According to RPBE//r2SCAN+rVV10, a rearranged form of bare monoclinic HfO2(001), after replacing 0.9 O per nm² by 2 F each (1.05 nm² cell) (remark: a rebuilt layer, which a real surface needn't reach) has a shift of the vacuum level from the unmodified surface, relative to the potential deep in the slab of -0.07 eV.